DFT results

At the DFT-r2SCAN level, Mn$_{2}$Si$_{3}$O$_{8}$ in P$\bar{1}$, no. 2 shows a calculated band gap of 1.75 eV.

At the DFT-r2SCAN level, Cu2Sc3S3 in I4/mmm shows a calculated band gap of 0.00 eV.

At the DD-RSH-CAM with spin-orbit coupling level, SnCs$_{2}$I$_{4}$ in Cmce, no. 64 shows a calculated band gap of 1.57 eV.

According to r²SCAN+rVV10, Sn$_{2}$SbO$_{6}$ in Cc, no. 9 has a calculated band gap of 1.11 eV.

According to r²SCAN+U, MoCuO$_{4}$ in I4$_{1}$md, no. 109 has a calculated band gap of 1.54 eV.

According to DFT-HSE06, Ru$_{2}$Tb$_{2}$O$_{7}$ in Fd$\bar{3}$m, no. 227 (remark: 4f levels left out) has a calculated band gap of 1.57 eV.

At the DFT-HSE06 level, BaV2O2F8 in P622 shows a calculated band gap of 5.57 eV.

According to DFT-HSE06, GeBr2 in Fd-3m has a calculated band gap of 3.31 eV.

According to DFT-HSE06, Tc$_{4}$Ti$_{4}$Sr$_{7}$BaO$_{24}$ in P4/mmm, no. 123 has a calculated band gap of 2.64 eV.

According to G0W0 with spin-orbit coupling, AsSe$_{2}$ in C2, no. 5 has a calculated band gap of 1.71 eV.

According to DFT-r2SCAN, Ni$_{2}$Co$_{5}$ in C2/m, no. 12 has a calculated band gap of 0.00 eV.

At the DFT-r2SCAN level, VGa3Sn in R-3m shows a calculated band gap of 0.00 eV.

At the r²SCAN+rVV10 level, ZnHfP in Pm, no. 6 shows a calculated band gap of 0.00 eV.

At the DFT-HSE06 level, AlTe$_{2}$I in I2$_{1}$2$_{1}$2$_{1}$, no. 24 shows a calculated band gap of 1.22 eV.

According to r²SCAN+U, Mo$_{2}$GaFeNi$_{2}$O$_{8}$ in Pmma, no. 51 has a calculated band gap of 1.77 eV.

According to DFT-r2SCAN, Nb$_{5}$Ge$_{4}$ in Pnma, no. 62 has a calculated band gap of 0.00 eV.

At the DFT-r2SCAN level, Mn$_{5}$VC$_{2}$ in P2$_{1}$/m, no. 11 shows a calculated band gap of 0.00 eV.

According to DFT-r2SCAN, AlRh$_{3}$Sc in C2/m, no. 12 has a calculated band gap of 0.00 eV.

At the DFT-r2SCAN level, Sc3NbN4 in P63/mmc shows a calculated band gap of 0.00 eV.

At the DFT-r2SCAN level, Co$_{6}$WGe in Fm$\bar{3}$m, no. 225 shows a calculated band gap of 0.00 eV.

According to r²SCAN+rVV10, SnNiLa$_{2}$S$_{6}$ in Pmn2$_{1}$, no. 31 has a calculated band gap of 0.79 eV.

According to DFT-HSE06, B2SO6 in Ibam has a calculated band gap of 8.87 eV.

At the DFT-HSE06 level, BaTe in Immm shows a calculated band gap of 1.71 eV.

According to DFT-HSE06, Rb$_{3}$SeS$_{2}$ in Pbam, no. 55 has a calculated band gap of 2.41 eV.

According to DFT-r2SCAN, ZrMg$_{2}$O$_{4}$ in P$\bar{4}$m2, no. 115 has a calculated band gap of 3.35 eV.

According to DFT-r2SCAN, ZrPdCa$_{2}$O$_{6}$ in P4/mmm, no. 123 has a calculated band gap of 0.00 eV.

According to r²SCAN+rVV10, In$_{3}$BiTe$_{6}$ in P2$_{1}$/m, no. 11 has a calculated band gap of 0.33 eV.

According to r²SCAN+rVV10, SnRh$_{2}$ZnO$_{6}$ in C2/m, no. 12 has a calculated band gap of 0.05 eV.

At the DFT-HSE06 level, Ca2MnAsO6 in Cc shows a calculated band gap of 2.46 eV.

At the DFT-HSE06 level, K$_{8}$MnGa$_{4}$Al$_{3}$O$_{20}$H$_{4}$ in P1, no. 1 shows a calculated band gap of 1.99 eV.

At the DFT-r2SCAN level, IrInO in R$\bar{3}$, no. 148 shows a calculated band gap of 0.00 eV.

According to GW (G0W0@HSE06), Pt$_{5}$K$_{4}$I$_{6}$Cl$_{12}$ in P$\bar{1}$, no. 2 (start: HSE06) has a calculated band gap of 2.95 eV.